Computed values

When the initial uptake of tricarbonyl(1,3-cyclohexadiene)ruthenium with no inhibitor on Cu2O(100) representing native copper oxide (bridging OH density 5.6 nm⁻²) versus a-SiO2 (OH density 4.1 nm⁻²) (precursor pressure at the surface 10 Pa) is calculated with transition-state theory on HSE06-D3(BJ)//r²SCAN+rVV10 (no better than guessing on published processes) (remark: r2SCAN+rVV10 missed its lab check on sticking probabilities; first steps on ideal surfaces, not a film's selectivity; one patch of a glass that a learned potential made; the limits are for a further step that takes 1 s or no time; the slab has a lower form; this approach missed its lab check on selectivity; uptake on SiO2 may be too low), the lower bound of log10 of the oxidized-Cu-to-SiO2 uptake-rate ratio at 150 °C is -10.4, the lower bound of log10 of the oxidized-Cu-to-SiO2 uptake-rate ratio at 250 °C is -8.4, the lower bound of log10 of the oxidized-Cu-to-SiO2 uptake-rate ratio at 350 °C is -7.1, the upper limit of log10 of the uptake rate on oxidised Cu over that on SiO2 at 150 °C is -1.0, the upper limit of log10 of the uptake rate on oxidised Cu over that on SiO2 at 250 °C is -0.1 and the upper limit of log10 of the uptake rate on oxidised Cu over that on SiO2 at 350 °C is -0.3.